## CdBr₃ [No. 5]
HSE06 hybrid DFT results
calculated E_g^dir: 3.592 eV
reciprocal of the direction-averaged inverse hole effective mass: 1.884 m0

## C₄H₅IN₂O [No. 2], under 4 GPa pressure
HSE06+D3(BJ) results
calculated E_g^dir: 4.544 eV
reciprocal of the direction-averaged inverse hole effective mass: 2.282 m0

## Sn4PbTe5 [I4/m]
r2SCAN meta-GGA results
calculated E_g^dir: 0.154 eV

## C₁₀H₁₄O₄Pt [No. 2], under 2 GPa pressure
HSE06+D3 results
calculated E_g^dir: 3.621 eV

## CaPbTl₂Se₂I₂ [No. 160], constrained to the CaPbTl₂Se₂Br₂ lattice
r2SCAN+rVV10 results
calculated E_g^dir: 1.600 eV

## InAl₃STe₅ [No. 8], under 4.5 GPa pressure
HSE06 hybrid DFT results
calculated E_g^dir: 1.080 eV
reciprocal of the direction-averaged inverse hole effective mass: 0.848 m0

## C₁₆H₁₀ZnN₄O₂ [No. 2], under 2 GPa pressure
DD-RSH-CAM results
calculated E_g^dir: 4.406 eV

## ZnAl2O4 spinel [Fd-3m], +3% shear strain between [001] and [110]
HSE06 hybrid DFT results
calculated E_g^dir: 5.814 eV
reciprocal of the direction-averaged inverse hole effective mass: 0.930 m0
elastic strain energy: 3.991 meV atom⁻¹
shear stress component: 4.510 GPa

## B2NP [Pmn21]
GGA-PBEsol results
calculated E_g^dir: 0.623 eV

## GeSiCSn [No. 24], uniaxial strain ∥ [010]: +2%
mBJ results
calculated E_g^dir: 1.311 eV

## C₆H₄BrNO [No. 14], under 6 GPa pressure
SCAN0 results
calculated E_g^dir: 4.652 eV

## C₈H₈Fe₂N₈O₄S₂ [No. 2], under 0.5 GPa pressure
HSE12s results
remark: doubtful: a label or description may not fit the structure that was computed
calculated E_g^dir: 2.876 eV

## Ra₂SH₂ [No. 139]
SCAN0 results
calculated E_g^dir: 4.228 eV
median energy of optical transitions: 8.193 eV

## Na2HgSiS3Se [Cm]
DFT-LDA results
calculated E_g^dir: 1.574 eV

## In₃Al₃As₄P₂ [No. 8], under 1 GPa pressure
HSE06 hybrid DFT results
calculated E_g^dir: 1.750 eV

## CH3Cl3Sn [Pnma], at 3 GPa
HSE06+D3 results
calculated E_g^dir: 5.103 eV